DFT results

- PbGeBr2I2 (P2/m): LDA (remark: doubtful) electron effective mass 0.35 m_0
- AlInGaB3N3P3 (P3): GGA-PBE average volume per atom 12.5 A^3/atom
- Mg3PAs (Pmm2), neutral Mg vacancy (site 1 of 3), 30-atom cell: r²SCAN (remark: doubtful) M_tot per cell 1.912 μB
- Ga2Al2P3As (No. 8), (010) slab, 3.9 Å film: HSE06@PBE ionization potential (IP) 6.28 eV
- CoNiSi4 (No. 123), H_i^0, 24-atom cell, from the pure elements: LDA (remark: doubtful: it includes the strain energy of another functional's geometry) E_form 0.67 eV
- HgP4 (No. 14), V_Hg^0, 40-atom cell: r²SCAN average outward displacement of the defect's nearest neighbors -0.220 Å, largest displacement magnitude among host-lattice atoms 0.566 Å
- IrCo2Pt (I-4m2), (100) surface, 5.5 Å film: GGA-PBEsol density of electronic states g(E) within roughly 0.2 eV on either side of the Fermi level 1.724 states/eV per atom, spin polarization near the Fermi level -44.86 %
- In3GaS4 (No. 8), two-dimensional (2D) nanosheet, 1 layer: LDA (remark: doubtful) ionization potential (IP) 6.49 eV
- Y3In2N5 (No. 166), (11-20) slab, 5.2 Å film: HSE ionization potential (IP) 3.80 eV
- LaScSb (No. 139), (100) slab, 9.0 Å film: GGA-PBE (remark: doubtful: it includes the strain energy of another functional's geometry) E_surf 1.02 J/m^2
- FeNiCu (No. 156), (11-20) slab, 5.0 Å film: GGA-PBEsol calculated bandgap energy 0.00 eV
- Cd3HgTe4 (No. 215), Cl_Te, 1 in 16: MACE-MPA-0 (machine-learned potential) substitution energy -0.39 eV
- tetragonal zirconium(IV) oxide, V_O^0, 24-atom cell: LDA calculated largest spacing between adjacent energy levels near the Fermi level 2.900 eV, calculated HOMO-LUMO gap 0.879 eV; vs measured: undoped ZrO2 (tetragonal, P42/nmc): band gap 5.8 eV
- PtAgCuZn (No. 25), V_Zn^0, 32-atom cell, from the pure elements: r²SCAN E_form 1.20 eV
- Fe4Ni (No. 12), (100) slab, 5.8 Å film: GGA-PBE density of electronic states g(E) within roughly 0.2 eV on either side of the Fermi level 1.256 states/eV per atom, spin polarization near the Fermi level -74.70 %, largest local spin magnetic moment μ_spin 2.843 μB
- SnSiGe2 (No. 8): MACE-MPA-0 (machine-learned potential) average volume per atom 25.3 A^3/atom
- BiSb3Se4Te2 (No. 6), two-dimensional (2D) nanosheet, 1 layer: PBE+D3(BJ) (remark: doubtful) hole effective mass mh* harmonically averaged over directions 0.637 m_0
- orthorhombic Cu2GeSe3 (Imm2), (100) surface, 4.0 Å film: PET-OMAD-S (machine-learned potential) E_surf 0.34 J/m^2
- Ga2PAs (No. 160), (11-20) slab, 9.7 Å film: HSE06+D3(BJ)-ATM calculated direct band gap 1.902 eV; vs measured: GaP0.5As0.5 (alloy, F-43m): smallest direct gap 2.04 eV (polycrystal, 1e+17 carriers per cm³, 300 K, electroreflectance)
- Si4Ge3Sn (No. 156), Ge_Si^0 (next to 1 Ge and 3 Sn), 32-atom cell, from the pure elements: GGA-PBE (remark: doubtful: it includes the strain energy of another functional's geometry) E_form -0.04 eV
- WP2 (C2/m), neutral W vacancy, 36-atom cell, P-rich: rSCAN (remark: doubtful: it includes the strain energy of another functional's geometry) E_form 1.65 eV
- PtAgCu2 (No. 25), (110) slab, 6.6 Å film: GGA-PBEsol (remark: doubtful) density of electronic states g(E) within roughly 0.2 eV on either side of the Fermi level 0.382 states/eV per atom
- calcium dibromide (CaBr2), (001) surface slab, about 11 Å thick, with Pb for the outermost Ca: LAK electron affinity 3.03 eV
- In3Ga2P3As2 (No. 8), V_Ga^0 (next to 3 As and 1 P), 30-atom cell: r²SCAN calculated HOMO-LUMO gap 0.000 eV
- delafossite AgInO2 (R-3m), (11-20) surface, 8.2 Å film: optB88-vdW ionization potential (IP) 5.27 eV
- CuPt-ordered InGaSb2 (R3m), (11-20) surface, 11.4 Å film: HSE06+D3(BJ)-ATM calculated bandgap energy 0.98 eV; vs measured: bulk Ga0.5In0.5Sb (alloy, F-43m): band gap 0.43 eV
- NiAs-type lanthanum monoiodide, (11-20) slab, 6.0 Å film: GGA-PBE E_surf 0.56 J/m^2
- SnSiO4 (C2), (100) surface, 10.0 Å film: GGA-PBE electron work function 6.90 eV
- 3R-MoSe2 (R3m), sheet, 2 layers: PBE+D3(BJ) (remark: doubtful) electron affinity 3.95 eV
- CdZnCl4 (No. 12), two-dimensional (2D) nanosheet, 1 layer: PBE+D3(BJ) cleaving energy 0.20 J/m^2
- Bi4Sb2Te9 (No. 12), two-dimensional (2D) nanosheet, 1 layer: LDA calculated direct band gap 1.003 eV
- potassium fluoride (KF) (No. 225), (110) slab, 5.6 Å film: PBE+D3(BJ) electron affinity 1.07 eV